cleavage of the Si-O bond in the hydrogen silsesquioxane model cluster SiH2(OSiH3)-OSiH3 by aqueous HF2⁻, associative pathway, 3 additional explicit waters, etchant concentration 1 mol/L by LC-ωPBE-D3(BJ)/SMD//B3LYP-D4 (remark: this method missed its lab check; the change with temperature is unreliable) -> log10 of the reaction rate per bond in 1/s from the Eyring equation at 80 °C with 1 M etchant 4.1
the aqueous cleavage of the Si-Si bond of Si(OSiH3)(SiH3)(OH)-SiH3 (a cluster model of silicon with oxygen) by HF, 3 further explicit waters, etchant at 1 mol/L, associative path by r2SCAN-D4/SMD//B3LYP-D4 (remark: this method missed its lab check; the change with temperature is unreliable) -> log10 of the reaction rate per bond in 1/s from the Eyring equation at 80 °C with 1 M etchant 0.7